Calculated properties

| Compound | System | Method | Remark | Result |
|---|---|---|---|---|
| B2H6 adsorbed on bare C54-TiSi2(001) | coverage 0.64 per nm², intact | r2SCAN+rVV10 | not checked against measurements; the thin slab distorts; the surface is metastable, as it has a lower form; at best metastable, as a reacted form is lower in r2SCAN+rVV10 | binding energy to the surface (negative if bound) -0.66 eV |
| O2 adsorbed on the clean α-MoO3(010) surface | non-dissociative adsorption, θ = 0.77 nm⁻² | HSE06-D3//r2SCAN+rVV10 | not checked against measurements | binding energy to the surface (negative if bound) -0.07 eV |
| HCl on the fluorinated β-Ga2O3(010) surface carrying 2.9 terminal and 8.7 bridging F atoms per nm² | non-dissociative adsorption, θ = 0.73 nm⁻² | rev-vdW-DF2//r2SCAN+rVV10 | not checked against measurements; partly dissociated, with a bond stretched by over 18%; the surface is metastable, as it has a lower form | binding energy to the surface (negative if bound) -0.88 eV |
| benzotriazole adsorbed on hydroxylated α-Al2O3(0001), with 15.3 bridging OH per nm² | non-dissociative adsorption, θ = 0.73 nm⁻² | rev-vdW-DF2//r2SCAN+rVV10 | not checked against measurements | binding energy to the surface (negative if bound) -0.94 eV |
| CH3CH2CH2CH3 adsorbed on Si-terminated tetragonal WSi2(112) | - | optB88-vdW//rev-vdW-DF2 | the same calculation in rev-vdW-DF2 missed its lab check | ΔE_ads (negative for stable adsorption) -0.49 eV; formation energy with CH4(g) and H2(g) as reference states 1.47 eV |
| SiF4 on hydroxylated rutile SnO2(110) (4.7 terminal OH, 4.7 bridging OH per nm²) | non-dissociative adsorption, θ = 0.78 nm⁻² | ωB97M-V//r2SCAN+rVV10 | not checked against measurements; depends on the slab's thickness | binding energy to the surface (negative if bound) -0.49 eV |
| GeH2 on clean Cu(111) | non-dissociative adsorption, θ = 1.14 nm⁻² | r2SCAN+rVV10 | this method missed its lab check; at best metastable, as a reacted form is lower in r2SCAN+rVV10 | binding energy to the surface (negative if bound) -2.75 eV |
| methyl alcohol adsorbed on an uncovered ruthenium (0001) surface | non-dissociative adsorption, θ = 0.99 nm⁻² | r2SCAN+rVV10 | this method missed its lab check | binding energy to the surface (negative if bound) -0.91 eV |
| Hf(NEt2)4 adsorbed on Mo(110), with half a layer of O in threefold hollows (2×1) | non-dissociative adsorption, θ = 0.55 nm⁻² | vdW-DF2 | not checked against measurements; at best metastable, as a reacted form is lower in r2SCAN+rVV10 | binding energy to the surface (negative if bound) -1.09 eV |
| Al(dmap)I2 adsorbed on Al/Ni-terminated NiAl(110) | dmap: 1-dimethylamino-2-propoxide | optB88-vdW//rev-vdW-DF2 | the same calculation in rev-vdW-DF2 missed its lab check; a bond is so stretched that an adsorbate may be little more than its pieces; some starts fell apart, so it may be short-lived | ΔE_ads (negative for stable adsorption) -1.76 eV; formation energy (against Al(s), CH4(g), H2O(g), NH3(g), HI(g) and H2(g)) -1.31 eV |
| H2 adsorbate on a fluorinated m-ZrO2(-111) slab, 18.0 F atoms/nm² | non-dissociative adsorption, θ = 0.75 nm⁻² | RPBE-D3//r2SCAN+rVV10 | not checked against measurements; the surface is metastable, as it has a lower form | binding energy to the surface (negative if bound) -0.09 eV |
| SiH3F adsorbed on Si-terminated TaSi2(10-12) | - | rev-vdW-DF2 | this method missed its lab check; some starts fell apart, so it may be short-lived | ΔE_ads (negative for stable adsorption) -0.98 eV; formation energy referenced to gas-phase HF, SiH4 and H2 -2.08 eV |
| AlMe2(OiPr) adsorbed on bare Ta(110) | non-dissociative adsorption, θ = 0.81 nm⁻² | vdW-DF2 | the same calculation in r2SCAN+rVV10 missed its lab check; counts from the monomer, though the vapour can be largely dimers; at best metastable, as a reacted form is lower in r2SCAN+rVV10 | binding energy to the surface (negative if bound) -1.71 eV |
| AlHBr2 adsorbed on Al-terminated Al3Ta(110) | - | optB88-vdW//rev-vdW-DF2 | the same calculation in rev-vdW-DF2 missed its lab check | ΔE_ads (negative for stable adsorption) -2.29 eV; ΔEf (vs. Al(s), HBr(g), H2(g)) -4.17 eV |
| octafluorocyclobutane adsorbed on dried amorphous SiO2, with strained, exposed Si and 1.4 free OH per nm² | non-dissociative adsorption, θ = 0.69 nm⁻² | RPBE-D3//r2SCAN+rVV10 | the same calculation in r2SCAN+rVV10 missed its lab check; one small patch, and a learned potential made the glass; the surface is metastable, as it has a lower form | binding energy to the surface (negative if bound) -0.18 eV |
| SiMe3Cl adsorbed on bare wurtzite ZnO(10-10) | coverage 0.75 per nm², intact | r2SCAN+rVV10 | not checked against measurements; at best metastable, as a reacted form is lower in r2SCAN+rVV10 | binding energy to the surface (negative if bound) -0.96 eV |